Calculated properties

LDA gives tetragonal (P42/nmc) Hf0.5Zr0.5O2 with Y on 6.25% of the cation sites and compensating vacancies on 1.56% of the O sites (stress-free, one quasi-random Hf15Zr15Y2O63 cell) (remark: the same calculation in r2SCAN+rVV10 missed its lab check) an average low-frequency dielectric constant at constant strain of 38.3, a lowest eigenvalue of the clamped static dielectric tensor of 23.0, an intermediate principal value of the clamped static dielectric tensor of 42.8 and a largest eigenvalue of the static dielectric tensor at fixed strain of 49.3.

PBEsol predicts that polar orthorhombic ZrO2 (space group 29) with a cation-site Ti fraction of 12.5% ((001) film, equibiaxial strain -2%, one SQS realization, cell contents Zr28Ti4O64) (remark: not checked against measurements) has an average low-frequency dielectric constant at constant strain of 28.1, an εzz^S (static, z along the film normal) of 30.3, an orientationally averaged ε∞ of 5.80, an ε11^S (static, a = long axis) of 24.4, a static dielectric constant along b at fixed strain of 29.7 and a static dielectric constant along the polar c axis at fixed strain of 30.3.

LDA predicts that oxygen-deficient Zn-doped rutile TiO2 (1 Ti-site Zn and 1 O vacancy in 16 f.u.) (stress-free monoclinic cell (Cm), most stable ordering examined, axes of the rutile prototype with a ≤ b, constant-strain values for one domain at 0 K) (remark: the same calculation in r2SCAN+rVV10 missed its lab check; the cell is polar, so this may be a frozen ferroelectric's response; undoped rutile TiO2 comes out much too soft) has an avg. static dielectric constant κ of 180, a static dielectric constant along a of 133, a b-axis static k value of 133 and a static dielectric constant along c of 274.

r²SCAN+rVV10 gives polar orthorhombic (Pca21) HfO2 ((111) film at +3% biaxial strain) (remark: not checked against measurements) an average low-frequency dielectric constant at constant strain of 25.2, an εzz^S (static, z along the film normal) of 22.7, an orientationally averaged ε∞ of 4.71, an ε11^S (static, a = long axis) of 20.4, a static dielectric constant along b at fixed strain of 27.7 and a static dielectric constant along the polar c axis at fixed strain of 27.6.

PBEsol predicts that the perovskite phase of BaTiO3 ((111) film at 0% biaxial strain, space group Cm, pseudocubic axes a ≤ b ≤ c, single domain at 0 K and fixed strain) (remark: the same calculation in r2SCAN+rVV10 missed its lab check; functionals give different space groups; the cell is polar, so this may be a frozen ferroelectric's response) has an avg. static dielectric constant κ of 57.8, a static relative permittivity along the film normal of 66.7, a static dielectric constant along a of 67.5, a b-axis static k value of 52.7 and a static dielectric constant along c of 53.1.

r²SCAN predicts that ferroelectric orthorhombic (Pca2_1) Hf0.5Zr0.5O2 with 3.12% uncompensated oxygen vacancies (per O site) ((111) film, equibiaxial strain 0%, one SQS realization, cell contents Hf16Zr16O62) (remark: not checked against measurements) has an average low-frequency dielectric constant at constant strain of 23.6, an εzz^S (static, z along the film normal) of 23.6, an orientationally averaged ε∞ of 5.27, an ε11^S (static, a = long axis) of 20.8, a static dielectric constant along b at fixed strain of 25.6 and a static dielectric constant along the polar c axis at fixed strain of 24.3.

r²SCAN gives Nd-doped m-HfO2 (P21/c), 12.5 cat% Nd, with 3.12% compensating O vacancies (zero stress, one Hf28Nd4O62 special quasirandom structure (SQS)) an average low-frequency dielectric constant at constant strain of 18.3, a lowest eigenvalue of the clamped static dielectric tensor of 15.7, an intermediate principal value of the clamped static dielectric tensor of 18.8 and a largest eigenvalue of the static dielectric tensor at fixed strain of 20.3.

r²SCAN+rVV10 predicts that monoclinic Hf0.5Zr0.5O2, space group P21/c, with Ti substituted on 6.25% of the cation sublattice (in-plane cell vectors of the polar phase's (001) plane scaled by +2% biaxial strain, own orientation of lowest energy, one special quasi-random Hf15Zr15Ti2O64 cell) (remark: not checked against measurements) has an average low-frequency dielectric constant at constant strain of 19.7, a static relative permittivity perpendicular to the film, strain fixed, long and twofold axes in-plane of 22.9, an orientationally averaged ε∞ of 4.82, a lowest eigenvalue of the clamped static dielectric tensor of 16.0, an intermediate principal value of the clamped static dielectric tensor of 20.0 and a largest eigenvalue of the static dielectric tensor at fixed strain of 23.0.